First-principles data

When a free-standing Hf0.5Zr0.5O2 slab (parent phase: polar orthorhombic Pca21, orientation: (111), cation layers: 3) (P ∥ c, alt. Hf/Zr planes, O swapped for 2 F on both sides, 4× per side per 45 Å²) is calculated with r²SCAN+rVV10 (remark: not checked against measurements; it may have no barrier to the lower form; only metastable), the film-center polar displacement along the bulk polar direction divided by the bulk polar displacement is 76 %, the magnitude of the in-plane relative cation–anion displacement in the middle of the slab is 0.193 Å and the cation off-centering with respect to the anion sublattice in the middle of the film, toward the positive face is 0.116 Å.
We ran r²SCAN+rVV10 on a freestanding (0001)-oriented film of wurtzite GaN (P63mc, 6 cation layers thick) (2×2 lateral cell of 35 Å², positive face decorated with NH2⁻ and negative face with H⁺, 2 per face per cell) (remark: not checked against measurements) and found that its film-center polar displacement along the bulk polar direction divided by the bulk polar displacement is 86 %, its magnitude of the in-plane relative cation–anion displacement in the middle of the slab is 0.000 Å and its cation off-centering with respect to the anion sublattice in the middle of the film, toward the positive face is 0.550 Å.